Relaxed structures from a DFT study of HCOOH adsorbed on Mo(321) precovered with 1.8 acac per nm²

They can include metastable forms and reference structures, such as a clean host or a free molecule. Learned potentials proposed many of the starting structures, and made any amorphous part.

A slab (C16H23Mo99O8), relaxed in rev-vdW-DF2 with the first 45 atoms held:
146
Lattice="13.6343 0 0 -5.9991 12.2436 0 0 0 27.5" pbc="T T F"
Mo 0 0 6
Mo 2.363 1.36 6
Mo 4.727 2.721 6
Mo 7.09 4.081 6
Mo 9.453 5.442 6
Mo -1.818 6.802 6
Mo 0.545 8.162 6
Mo 2.909 9.523 6
Mo 5.272 10.883 6
Mo 9.271 0.291 6.841
Mo 11.635 1.652 6.841
Mo 0.364 3.012 6.841
Mo 2.727 4.373 6.841
Mo 5.09 5.733 6.841
Mo 7.453 7.093 6.841
Mo -3.818 8.454 6.841
Mo -1.454 9.814 6.841
Mo 0.909 11.175 6.841
Mo 4.908 0.583 7.683
Mo 7.272 1.943 7.683
Mo 9.635 3.304 7.683
Mo -1.636 4.664 7.683
Mo 0.727 6.025 7.683
Mo 3.09 7.385 7.683
Mo 5.454 8.745 7.683
Mo 7.817 10.106 7.683
Mo -3.454 11.466 7.683
Mo 0.545 0.875 8.525
Mo 2.909 2.235 8.525
Mo 5.272 3.595 8.525
Mo 7.635 4.956 8.525
Mo 9.998 6.316 8.525
Mo -1.272 7.677 8.525
Mo 1.091 9.037 8.525
Mo 3.454 10.397 8.525
Mo 5.817 11.758 8.525
Mo 9.817 1.166 9.366
Mo 12.18 2.526 9.366
Mo 0.909 3.887 9.366
Mo 3.272 5.247 9.366
Mo 5.636 6.608 9.366
Mo 7.999 7.968 9.366
Mo -3.272 9.328 9.366
Mo -0.909 10.689 9.366
Mo 1.454 12.049 9.366
Mo 3.085 0.129 10.226
Mo 5.443 1.476 10.21
Mo 7.83 2.829 10.21
Mo 10.184 4.19 10.218
Mo -1.091 5.559 10.222
Mo 1.271 6.913 10.223
Mo 3.627 8.278 10.216
Mo 6.002 9.623 10.217
Mo -5.274 11.004 10.215
Mo 12.377 0.394 11.027
Mo 8.225 5.852 11.038
Mo -3.073 7.205 11.026
Mo 4.023 11.293 11.039
Mo 1.106 1.783 11.085
Mo 3.473 3.152 11.076
Mo 5.841 4.511 11.059
Mo -0.715 8.593 11.083
Mo 1.66 9.942 11.071
Mo 8.021 0.68 11.857
Mo 10.376 2.048 11.922
Mo -0.91 3.399 11.891
Mo 1.443 4.775 11.896
Mo 3.802 6.158 11.917
Mo 6.184 7.482 11.851
Mo 8.549 8.84 11.91
Mo -2.734 10.232 11.907
Mo -0.362 11.618 11.899
Mo 6.091 2.38 12.714
Mo 6.536 10.465 12.743
Mo 3.643 0.994 12.805
Mo 8.391 3.725 12.764
Mo 10.785 5.055 12.767
Mo -0.521 6.402 12.784
Mo 1.81 7.76 12.771
Mo 4.207 9.153 12.779
Mo -4.742 11.87 12.781
Mo 6.316 5.376 13.439
Mo 1.638 2.654 13.502
Mo 4.004 4.01 13.505
Mo -2.553 8.021 13.548
Mo -0.2 9.461 13.473
Mo 2.124 10.815 13.469
Mo 12.904 1.229 13.565
Mo 8.717 6.756 13.572
Mo 4.519 12.194 13.56
Mo 6.218 0.31 14.226
Mo 8.498 1.532 14.337
Mo 10.852 3.035 14.276
Mo 4.423 7.04 14.275
Mo 6.705 8.314 14.337
Mo -4.622 9.83 14.284
Mo -2.247 10.905 14.281
Mo -0.31 4.169 14.376
Mo 1.957 5.664 14.376
O 4.179 0.682 15.017
C 3.405 1.865 15.046
H 5.173 2.691 15.414
C 11.748 0.576 15.566
O 4.216 2.949 15.552
C 9.983 7.441 15.612
C 10.276 0.695 15.798
C 12.755 1.647 15.779
H 2.571 1.731 15.76
O -1.357 2.978 15.848
C 8.498 7.512 15.802
C -2.682 8.545 15.771
O 9.753 2.014 15.895
O 3.131 6.585 15.903
O 7.935 8.822 15.916
O -3.185 9.857 15.884
H 6.13 11.854 15.922
O 0.716 5.231 15.994
H 10.387 6.491 15.982
H -1.017 7.339 16.423
H 0.667 0.398 16.64
H -0.743 9.088 16.562
H 8.334 5.55 16.695
C -1.496 8.293 16.677
H 4.037 10.989 16.69
C 0.173 1.363 16.827
H 0.934 2.158 16.837
H 6.863 6.535 16.832
C 7.963 6.571 16.865
C 3.729 12.028 16.88
H 2.629 12.058 16.897
C 2.887 6.827 17.174
C 0.737 5.542 17.274
H 4.045 8.612 17.28
H -1.357 5.223 17.586
H -1.821 8.267 17.736
H -0.291 1.328 17.832
C 1.761 6.319 17.825
H 10.104 0.097 17.872
H 8.278 6.909 17.87
H 4.872 7.176 17.897
C 3.894 7.686 17.863
C -0.399 5.027 18.094
H -0.334 3.933 18.202
H 1.666 6.56 18.883
H 3.587 7.939 18.884
H -0.409 5.487 19.089

A slab (C16H23Mo99O8), relaxed in rev-vdW-DF2 with the first 45 atoms held:
146
Lattice="13.6343 0 0 -5.9991 12.2436 0 0 0 27.5" pbc="T T F"
Mo 0 0 6
Mo 2.363 1.36 6
Mo 4.727 2.721 6
Mo 7.09 4.081 6
Mo 9.453 5.442 6
Mo -1.818 6.802 6
Mo 0.545 8.162 6
Mo 2.909 9.523 6
Mo 5.272 10.883 6
Mo 9.271 0.291 6.841
Mo 11.635 1.652 6.841
Mo 0.364 3.012 6.841
Mo 2.727 4.373 6.841
Mo 5.09 5.733 6.841
Mo 7.453 7.093 6.841
Mo -3.818 8.454 6.841
Mo -1.454 9.814 6.841
Mo 0.909 11.175 6.841
Mo 4.908 0.583 7.683
Mo 7.272 1.943 7.683
Mo 9.635 3.304 7.683
Mo -1.636 4.664 7.683
Mo 0.727 6.025 7.683
Mo 3.09 7.385 7.683
Mo 5.454 8.745 7.683
Mo 7.817 10.106 7.683
Mo -3.454 11.466 7.683
Mo 0.545 0.875 8.525
Mo 2.909 2.235 8.525
Mo 5.272 3.595 8.525
Mo 7.635 4.956 8.525
Mo 9.998 6.316 8.525
Mo -1.272 7.677 8.525
Mo 1.091 9.037 8.525
Mo 3.454 10.397 8.525
Mo 5.817 11.758 8.525
Mo 9.817 1.166 9.366
Mo 12.18 2.526 9.366
Mo 0.909 3.887 9.366
Mo 3.272 5.247 9.366
Mo 5.636 6.608 9.366
Mo 7.999 7.968 9.366
Mo -3.272 9.328 9.366
Mo -0.909 10.689 9.366
Mo 1.454 12.049 9.366
Mo 3.087 0.12 10.212
Mo 5.443 1.473 10.225
Mo 7.82 2.831 10.221
Mo 10.183 4.188 10.234
Mo -1.103 5.549 10.21
Mo 1.275 6.917 10.209
Mo 3.635 8.282 10.216
Mo 5.994 9.641 10.225
Mo -5.269 10.988 10.214
Mo 12.378 0.416 11.04
Mo 5.828 4.483 11.033
Mo -3.072 7.212 11.045
Mo -0.723 8.564 11.022
Mo 1.113 1.778 11.084
Mo 3.465 3.136 11.057
Mo 8.203 5.85 11.074
Mo 1.65 9.951 11.076
Mo 4.022 11.311 11.07
Mo 1.461 4.773 11.847
Mo 7.98 0.704 11.874
Mo 10.372 2.055 11.928
Mo -0.903 3.436 11.899
Mo 3.818 6.138 11.914
Mo 6.182 7.497 11.921
Mo 8.55 8.837 11.854
Mo -2.72 10.224 11.918
Mo -0.386 11.576 11.879
Mo 6.027 2.32 12.749
Mo -0.507 6.443 12.726
Mo -4.721 11.822 12.745
Mo 3.659 1.024 12.791
Mo 8.375 3.675 12.794
Mo 10.759 5.063 12.806
Mo 1.798 7.794 12.765
Mo 4.2 9.159 12.776
Mo 6.59 10.472 12.761
Mo 4.476 12.156 13.442
Mo 12.907 1.17 13.515
Mo 1.531 2.611 13.527
Mo 6.36 5.286 13.547
Mo 8.709 6.718 13.458
Mo -0.192 9.419 13.544
Mo 2.154 10.844 13.462
Mo 3.96 4.058 13.575
Mo -2.554 8.126 13.572
Mo -0.288 4.344 14.233
Mo 4.262 7.125 14.25
Mo 6.212 0.13 14.348
Mo 10.945 2.906 14.322
Mo 1.982 5.614 14.334
Mo 6.793 8.276 14.273
Mo -4.529 9.642 14.343
Mo -2.232 11.235 14.276
Mo 8.536 1.608 14.408
C 0.04 2.136 15.513
C 5.212 4.722 15.599
C -1.309 8.793 15.583
H 0.1 0.117 15.695
O 13.038 0.819 15.731
C 6.227 5.788 15.741
C -0.301 9.861 15.748
O -0.938 3.088 15.806
C 3.735 4.851 15.822
O 5.779 7.126 15.767
C -2.784 8.925 15.827
O -0.788 11.185 15.842
O 3.212 6.17 15.914
H -0.933 7.827 15.94
O -3.311 10.249 15.9
O 7.217 1.194 15.967
O 9.644 2.48 15.964
H 5.588 3.765 15.983
H 0.907 2.201 16.196
H 8.2 6.223 16.506
H 1.28 8.588 16.498
H 1.67 10.323 16.526
H 7.743 4.505 16.571
H 3.432 2.906 16.72
C 7.368 5.528 16.694
C 0.862 9.588 16.678
H -3.04 7.007 16.786
C 3.186 3.959 16.921
H 2.09 4.055 16.982
C -3.304 8.061 16.959
H 9.235 8.139 17.035
C 7.219 1.459 17.259
C 9.429 2.638 17.254
H 5.1 1.386 17.511
H 10.573 4.415 17.495
H 7.03 5.661 17.741
H 0.529 9.648 17.733
C 8.28 2.134 17.869
H 11.436 2.944 17.933
H 3.61 4.251 17.9
H -2.866 8.388 17.921
C 6.01 1.026 18.018
C 10.451 3.434 17.989
H -0.07 12.171 18.028
H 8.181 2.325 18.937
H 6.03 1.403 19.047
H 10.166 3.586 19.036

A slab (C16H23Mo99O8), relaxed in rev-vdW-DF2 with the first 45 atoms held:
146
Lattice="13.6343 0 0 -5.9991 12.2436 0 0 0 27.5" pbc="T T F"
Mo 0 0 6
Mo 2.363 1.36 6
Mo 4.727 2.721 6
Mo 7.09 4.081 6
Mo 9.453 5.442 6
Mo -1.818 6.802 6
Mo 0.545 8.162 6
Mo 2.909 9.523 6
Mo 5.272 10.883 6
Mo 9.271 0.291 6.841
Mo 11.635 1.652 6.841
Mo 0.364 3.012 6.841
Mo 2.727 4.373 6.841
Mo 5.09 5.733 6.841
Mo 7.453 7.093 6.841
Mo -3.818 8.454 6.841
Mo -1.454 9.814 6.841
Mo 0.909 11.175 6.841
Mo 4.908 0.583 7.683
Mo 7.272 1.943 7.683
Mo 9.635 3.304 7.683
Mo -1.636 4.664 7.683
Mo 0.727 6.025 7.683
Mo 3.09 7.385 7.683
Mo 5.454 8.745 7.683
Mo 7.817 10.106 7.683
Mo -3.454 11.466 7.683
Mo 0.545 0.875 8.525
Mo 2.909 2.235 8.525
Mo 5.272 3.595 8.525
Mo 7.635 4.956 8.525
Mo 9.998 6.316 8.525
Mo -1.272 7.677 8.525
Mo 1.091 9.037 8.525
Mo 3.454 10.397 8.525
Mo 5.817 11.758 8.525
Mo 9.817 1.166 9.366
Mo 12.18 2.526 9.366
Mo 0.909 3.887 9.366
Mo 3.272 5.247 9.366
Mo 5.636 6.608 9.366
Mo 7.999 7.968 9.366
Mo -3.272 9.328 9.366
Mo -0.909 10.689 9.366
Mo 1.454 12.049 9.366
Mo 3.088 0.107 10.223
Mo 5.441 1.485 10.222
Mo 7.808 2.843 10.213
Mo 10.173 4.2 10.217
Mo -1.09 5.546 10.223
Mo 1.266 6.92 10.207
Mo 3.628 8.283 10.221
Mo 6.001 9.636 10.221
Mo -5.264 10.992 10.223
Mo 1.12 1.772 11.046
Mo 3.461 3.119 11.027
Mo -3.066 7.217 11.044
Mo -0.706 8.565 11.029
Mo 12.394 0.423 11.065
Mo 5.828 4.505 11.082
Mo 8.206 5.868 11.079
Mo 1.654 9.949 11.066
Mo 4.025 11.311 11.066
Mo 7.991 0.709 11.847
Mo 10.347 2.063 11.87
Mo -0.925 3.395 11.871
Mo 1.455 4.771 11.909
Mo 3.798 6.127 11.875
Mo 6.153 7.505 11.868
Mo 8.539 8.848 11.898
Mo -2.721 10.208 11.916
Mo -0.361 11.589 11.92
Mo -0.539 6.399 12.739
Mo 3.659 0.979 12.757
Mo 6.004 2.338 12.779
Mo 8.389 3.678 12.771
Mo 10.764 5.06 12.779
Mo 1.858 7.792 12.794
Mo 4.219 9.127 12.769
Mo 6.568 10.478 12.758
Mo -4.714 11.863 12.786
Mo 12.828 1.28 13.448
Mo 2.198 10.824 13.448
Mo 3.981 3.97 13.547
Mo 6.344 5.388 13.459
Mo 8.653 6.731 13.459
Mo -0.168 9.381 13.535
Mo 4.531 12.151 13.454
Mo 1.619 2.682 13.567
Mo -2.557 8.134 13.572
Mo 6.235 0.09 14.269
Mo 8.548 1.584 14.281
Mo -0.348 4.267 14.319
Mo 1.954 5.765 14.286
Mo -2.246 11.152 14.287
Mo 10.937 2.976 14.373
Mo 4.394 6.902 14.353
Mo 6.691 8.378 14.388
Mo -4.546 9.776 14.365
C 2.864 3.335 15.606
C -1.2 8.741 15.622
C -0.224 9.836 15.746
C 1.391 3.462 15.82
C 3.873 4.401 15.757
C -2.667 8.816 15.821
O -0.698 11.166 15.789
O 0.863 4.783 15.904
O 3.39 5.727 15.852
H -0.781 7.782 15.949
O 7.644 9.475 15.904
O -3.19 10.131 15.932
H 3.239 2.368 15.959
O 5.407 7.93 15.977
H 8.13 3.464 16.061
C 9.65 2.176 16.179
O 8.233 2.524 16.346
O 10.517 3.2 16.326
H 5.448 3.128 16.517
H 5.834 4.869 16.548
H 1.355 8.588 16.5
H 1.766 10.323 16.457
H 1.17 1.533 16.742
C 5.029 4.128 16.695
H -2.837 6.846 16.686
C 0.958 9.6 16.658
H 9.819 1.309 16.837
H 9.322 7.821 16.844
H -0.275 2.569 16.89
C 0.825 2.563 16.9
C -3.215 7.863 16.868
H -5.61 11.844 16.972
C 7.266 9.882 17.098
C 5.28 8.373 17.209
H 3.201 7.941 17.434
H 4.691 4.186 17.748
C 6.156 9.326 17.735
H 0.647 9.706 17.715
C 8.049 11.001 17.686
H -4.525 10.727 17.798
H 1.168 2.904 17.895
H -2.896 8.183 17.878
C 4.139 7.83 17.999
H 4.264 6.749 18.165
H 7.634 11.325 18.647
H 5.939 9.686 18.74
H 4.049 8.339 18.966

A slab (C16H23Mo99O8), relaxed in rev-vdW-DF2 with the first 45 atoms held:
146
Lattice="13.6343 0 0 -5.9991 12.2436 0 0 0 27.5" pbc="T T F"
Mo 0 0 6
Mo 2.363 1.36 6
Mo 4.727 2.721 6
Mo 7.09 4.081 6
Mo 9.453 5.442 6
Mo -1.818 6.802 6
Mo 0.545 8.162 6
Mo 2.909 9.523 6
Mo 5.272 10.883 6
Mo 9.271 0.291 6.841
Mo 11.635 1.652 6.841
Mo 0.364 3.012 6.841
Mo 2.727 4.373 6.841
Mo 5.09 5.733 6.841
Mo 7.453 7.093 6.841
Mo -3.818 8.454 6.841
Mo -1.454 9.814 6.841
Mo 0.909 11.175 6.841
Mo 4.908 0.583 7.683
Mo 7.272 1.943 7.683
Mo 9.635 3.304 7.683
Mo -1.636 4.664 7.683
Mo 0.727 6.025 7.683
Mo 3.09 7.385 7.683
Mo 5.454 8.745 7.683
Mo 7.817 10.106 7.683
Mo -3.454 11.466 7.683
Mo 0.545 0.875 8.525
Mo 2.909 2.235 8.525
Mo 5.272 3.595 8.525
Mo 7.635 4.956 8.525
Mo 9.998 6.316 8.525
Mo -1.272 7.677 8.525
Mo 1.091 9.037 8.525
Mo 3.454 10.397 8.525
Mo 5.817 11.758 8.525
Mo 9.817 1.166 9.366
Mo 12.18 2.526 9.366
Mo 0.909 3.887 9.366
Mo 3.272 5.247 9.366
Mo 5.636 6.608 9.366
Mo 7.999 7.968 9.366
Mo -3.272 9.328 9.366
Mo -0.909 10.689 9.366
Mo 1.454 12.049 9.366
Mo 3.096 0.11 10.219
Mo 5.452 1.468 10.222
Mo 7.816 2.841 10.225
Mo 10.182 4.198 10.229
Mo -1.099 5.563 10.214
Mo 1.275 6.907 10.218
Mo 3.629 8.278 10.208
Mo 5.991 9.634 10.219
Mo -5.271 10.994 10.213
Mo 12.38 0.412 11.037
Mo 5.824 4.477 11.032
Mo -0.706 8.586 11.041
Mo 1.655 9.932 11.025
Mo 1.105 1.785 11.09
Mo 3.469 3.127 11.062
Mo 8.19 5.86 11.081
Mo -3.073 7.23 11.075
Mo 4.018 11.31 11.069
Mo 8.009 0.714 11.925
Mo 10.394 2.066 11.9
Mo -0.908 3.444 11.913
Mo 1.457 4.764 11.856
Mo 3.822 6.129 11.915
Mo 6.165 7.475 11.875
Mo 8.519 8.857 11.862
Mo -2.728 10.212 11.892
Mo -0.358 11.58 11.913
Mo -0.515 6.484 12.748
Mo 1.821 7.763 12.732
Mo 6.569 10.468 12.745
Mo 3.628 0.992 12.794
Mo 6.017 2.346 12.758
Mo 8.385 3.706 12.8
Mo 10.735 5.053 12.787
Mo 4.213 9.147 12.787
Mo -4.708 11.82 12.751
Mo 4.547 12.143 13.446
Mo 12.943 1.137 13.54
Mo 1.521 2.605 13.533
Mo 8.709 6.744 13.462
Mo -2.62 8.106 13.462
Mo 2.181 10.747 13.531
Mo 3.959 4.033 13.578
Mo 6.344 5.324 13.552
Mo -0.196 9.509 13.578
Mo -0.299 4.384 14.226
Mo 6.108 0.293 14.277
Mo 8.62 1.491 14.279
Mo 10.881 2.897 14.273
Mo 1.967 5.622 14.316
Mo 4.312 7.136 14.277
Mo 6.749 8.26 14.347
Mo -4.572 9.733 14.38
Mo -2.181 11.132 14.368
C -0.105 2.163 15.554
C 5.208 4.713 15.598
C 1.151 10.132 15.606
C 2.134 11.228 15.733
O 7.654 0.314 15.775
O 12.891 0.851 15.773
O -1.095 3.124 15.76
C 3.732 4.851 15.813
C 6.221 5.775 15.762
C -0.317 10.218 15.827
O 3.205 6.172 15.889
O 5.739 7.1 15.853
H 1.566 9.177 15.945
O -3.615 10.823 15.905
O -0.836 11.533 15.933
H -0.058 0.193 16.033
H 5.575 3.746 15.959
O 7.755 9.312 15.961
H 0.727 2.258 16.274
H 7.791 4.498 16.521
H 3.699 9.981 16.514
H 4.113 11.717 16.476
H 8.185 6.231 16.556
C 7.374 5.499 16.701
H -0.472 8.26 16.717
C 3.301 10.994 16.663
H 3.501 2.939 16.782
H 2.968 0.908 16.898
H 2.083 4.018 16.946
C 3.184 3.981 16.926
H -1.947 9.233 16.885
C -0.85 9.277 16.893
C -4.026 11.287 17.072
C 7.598 9.799 17.176
H 5.528 9.304 17.363
C 2.792 0.136 17.667
C -5.179 10.783 17.681
H 2.975 11.103 17.716
H 7.031 5.558 17.753
H 3.558 4.336 17.905
H -0.515 9.61 17.894
C 6.449 9.269 17.963
H -2.208 12.015 17.953
H 6.608 8.206 18.208
H 2.295 0.581 18.539
H -5.422 11.184 18.665
H 6.31 9.836 18.891
